Simulation summary

PBEsol gives a neutral vacant rhodium site in RhAuCu$_4$ (space group F$\bar{4}$3m) (24-atom cell, from the pure elements) an E$_f$ of 1.13 eV.
PBEsol gives B substituting for C in Hf2TlC (space group P63/mmc) (1 in 8) a density of states N(E) averaged over approximately E$_F$ ± 0.4 eV of 0.308 states/eV per atom.
PBEsol predicts that Zn substituting for Ni (6-fold site) in CaCu5-type LaNi5 (space group P6/mmm) (10% Zn) has an a of 4.973 Å, a length of lattice vector c of 3.905 Å, an average bond length at the dopant site (6 nearest neighbors) of 2.439 Å and a relative change in mean atomic volume of 2.046 %.
BLYP predicts that the WRu$_2$Al (110) surface (space group Fm$\bar{3}$m) (10.7 Å film) has a theoretical band gap of 0.00 eV.
LDA+U predicts that KNa$_2$NiO$_2$ (space group I4/mmm) (remark: doubtful: the average over energy may be far from the value at the Fermi level itself, and can even change the other way) has a density of states N(E) averaged over approximately E$_F$ ± 0.4 eV of 0.447 states/eV per atom.
r2SCAN predicts that Mg substituting for In (next to 1 P and 3 Sb) in In2Al3P3Sb2 (space group R3m) (1 in 8) has an a of 4.139 Å, a length of lattice vector c of 52.03 Å, an average bond length at the dopant site (4 nearest neighbors) of 2.639 Å and a relative change in mean atomic volume of -0.972 %.
SevenNet-0 (machine-learned potential) predicts that the BaPdO$_3$ (11$\bar{2}$0) surface (space group P6$_3$mc) (5.7 Å film) has a γ$_{surf}$ of 0.61 J/m².
r2SCAN predicts that a substitutional sulfur impurity at the antimony site (site 4 of 6) in In$_5$AlSb$_6$ (space group P3m1) (1 in 18) (remark: doubtful) has a substitutional energy of 0.22 eV.
GAM gives a neutral interstitial oxygen atom in HfTi$_3$C$_2$N$_2$ (space group R$\bar{3}$m) (32-atom cell) a density of states N(E) averaged over approximately E$_F$ ± 0.4 eV of 0.329 states/eV per atom.
r²SCAN+D3(BJ) predicts that an ultrathin sheet of WMoVSe$_6$ (space group Cm) (1 layer) has a net magnetic moment μ of 0.11 μB per atom.
r2SCAN predicts that Pt$_4$NiCo$_5$ (space group Cmmm) has a cell volume per atom of 12.8 Å³/atom.
r2SCAN gives a substitutional ruthenium impurity at the cobalt site (site 3 of 3) in WCo$_3$ (space group I4/mmm) (1 in 24) a density of states N(E) averaged over approximately E$_F$ ± 0.4 eV of 0.663 states/eV per atom, a spin polarization P close to the Fermi level of -17.62 %, a net magnetic moment of the simulation cell (spin only) of 12.65 μB and a highest spin moment of any atom of 1.277 μB.